1. polar orthorhombic ZrO2: r2SCAN meta-GGA lattice vibrational free energy at 50 K 69 meV/atom, lattice vibrational free energy at 100 K 68 meV/atom, lattice vibrational free energy at 200 K 61 meV/atom, lattice vibrational free energy at 298 K 47 meV/atom, lattice vibrational free energy at 600 K -31 meV/atom, lattice vibrational free energy at 1000 K -191 meV/atom
2. Cs2LiMnO4 (Cmc21, orthorhombic): r2SCAN+U lattice vibrational free energy at 50 K 56 meV/atom, lattice vibrational free energy at 100 K 52 meV/atom, lattice vibrational free energy at 200 K 35 meV/atom, lattice vibrational free energy at 298 K 9 meV/atom, lattice vibrational free energy at 600 K -106 meV/atom, lattice vibrational free energy at 1000 K -315 meV/atom
3. orthorhombic Al2Mo3O12: r2SCAN meta-GGA lattice vibrational free energy at 50 K 80 meV/atom, lattice vibrational free energy at 100 K 78 meV/atom, lattice vibrational free energy at 200 K 69 meV/atom, lattice vibrational free energy at 298 K 53 meV/atom, lattice vibrational free energy at 600 K -28 meV/atom, lattice vibrational free energy at 1000 K -190 meV/atom
4. β-Nb2C: r2SCAN meta-GGA lattice vibrational free energy at 50 K 61 meV/atom, lattice vibrational free energy at 100 K 60 meV/atom, lattice vibrational free energy at 200 K 50 meV/atom, lattice vibrational free energy at 298 K 32 meV/atom, lattice vibrational free energy at 600 K -59 meV/atom, lattice vibrational free energy at 1000 K -237 meV/atom